Computed values

Li2 Na1 Sb1 (R3m, #160)
functional: DFT (LDA)
theoretical smallest direct gap: 0.521 eV

S1 Si2 Te3 (Cm, #8)
functional: r2SCAN+D4
electron effective mass: 0.55 electron masses